Crystal; System; Functional; Remark; Result
gas-phase reaction Al(iPr-amd)I2 → Al(CH3)I2 + CH3CH(CH3)NCNCH(CH3)CH3; iPr-amd: N,N'-diisopropylacetamidinate; rev-vdW-DF2//PBE0-D3(BJ); "the same calculation in ωB97M-V missed its lab check on main-group barriers; the saddle lies below the separated products; a bond opens before this saddle, over an unknown barrier"; one-step enthalpy of activation, 298 K 228.7 kJ mol⁻¹
gas-phase reaction Si(CH3)3(OCH(CH2N(CH3)2)(CH3)) → CH3N(CH3)CH2CHCH2 + Si(CH3)3(OH); -; PBE0-D3(BJ); the same calculation in ωB97M-V missed its lab check on main-group barriers; "one-step enthalpy of activation, 298 K 254.7 kJ mol⁻¹; ΔS‡ at 298 K and 1 bar for one step 10 J/(mol K)"